Within WC, CaCuF6 [R-3] (+1.6% biaxial strain in the (0001) plane, other dimensions held) is found to have a spin polarisation near the Fermi level of 99.93 % and a largest spin moment on one atom of 0.465 μB.
Within DFT-PBEsol, Y4NbV3Si4 [I-42m] (on the lattice of Sc4NbV3Si4) is found to have a spin polarisation near the Fermi level of 1.84 % and a largest spin moment on one atom of 0.138 μB.
Within DFT (r2SCAN), ErFe2Si2 [I4/mmm] (+2% biaxial strain in the (001) plane, other dimensions held) is found to have a spin polarisation near the Fermi level of -60.11 % and a largest spin moment on one atom of 2.853 μB.
Within DFT (r2SCAN), HfIrPtNi [Pmmm] is found to have a spin polarisation near the Fermi level of -56.60 % and a largest spin moment on one atom of 0.527 μB.
CaCo2O6 [P-31m] (+0.75% uniaxial strain along [11-20]) was studied in hybrid DFT (HSE06) (remark: doubtful: the run may have ended in a false, metastable or unconverged electronic or spin state), where its spin polarisation near the Fermi level equals -100 %.
Within AM05, FeIr7 [Fm-3m] (at 10 GPa) (remark: not the ground state) is found to have a spin polarisation near the Fermi level of 24.02 % and a largest spin moment on one atom of 2.391 μB.
Ca2HfVN4 [P2/m] (on the lattice of Ca2HfTaN4) was studied in WC, where its spin polarisation near the Fermi level equals 71.43 % and its largest spin moment on one atom equals 0.758 μB.
Within HSE03, Sc3Co2Ga [P4/mmm] (remark: doubtful) is found to have a spin polarisation near the Fermi level of 26.79 %.
Within DFT (r2SCAN), InCrO2 [R-3m] (+1% biaxial strain in the (11-20) plane) (remark: doubtful) is found to have a spin polarisation near the Fermi level of 10.80 %.
Co2PtNiAl2 [P-4m2] was studied in DFT-PBEsol (remark: doubtful), where its spin polarisation near the Fermi level equals -50.34 % and its largest spin moment on one atom equals 0.985 μB.
Within DFT (LDA), TiCoGe [P-62m] is found to have a spin polarisation near the Fermi level of 6.65 % and a largest spin moment on one atom of 0.169 μB.
MnSb2 [I4/mcm] was studied in DFT (r2SCAN) (remark: doubtful), where its spin polarisation near the Fermi level equals -18.74 %.
Within DFT-PBEsol, MoSi5Sn6 [P3m1] is found to have a spin polarisation near the Fermi level of 13.58 %.
Ni7Ag [Fm-3m] (on the lattice of Pd7Ag) was studied in DFT-PBEsol, where its spin polarisation near the Fermi level equals -83.58 % and its largest spin moment on one atom equals 0.770 μB.
Ni2Ta4S7O5 [Amm2] was studied in r2SCAN+rVV10 (remark: doubtful), where its spin polarisation near the Fermi level equals 13.52 %.
TiMo2CN2 [P3m1] was studied in DFT (r2SCAN), where its spin polarisation near the Fermi level equals -52.36 % and its largest spin moment on one atom equals 0.276 μB.
Within DFT (LDA), cubic perovskite BaRuO3 [Pm-3m] is found to have a spin polarisation near the Fermi level of 2.70 %.
Within DFT-PBEsol, TiWSi2O8 [Imm2] is found to have a spin polarisation near the Fermi level of 11.59 % and a largest spin moment on one atom of 0.323 μB.
ScZrRuCo [F-43m] (on the lattice of ScZrRuIr) was studied in DFT (r2SCAN), where its spin polarisation near the Fermi level equals 14.06 % and its largest spin moment on one atom equals 1.293 μB.
EuSrSb2As2 [Pm] was studied in DFT (r2SCAN) (remark: doubtful), where its spin polarisation near the Fermi level equals 62.73 %.
V3Cr [Fm-3m] (on the lattice of V3Mo) was studied in r2SCAN-L, where its spin polarisation near the Fermi level equals -19.74 %.
Ag4Ni [C2/m] was studied in DFT (r2SCAN) (remark: doubtful), where its spin polarisation near the Fermi level equals -46.86 %, its highest zone-centre vibration of the computed cell equals 223.0 cm⁻¹ and its largest spin moment on one atom equals 0.573 μB.
Within DFT (r2SCAN), Cu2Al3GaO8 [R-3m] is found to have a spin polarisation near the Fermi level of -98.32 % and a largest spin moment on one atom of 0.679 μB.
Sc4HfTiIn6 [I4/mmm] (+2.25% biaxial strain in the (001) plane) was studied in DFT-PBEsol, where its spin polarisation near the Fermi level equals 12.30 %, its largest spin moment on one atom equals 0.327 μB, its energy relative to the unstrained cell equals 7.136 meV/atom and its mean in-plane stress, positive in tension equals 2.361 GPa.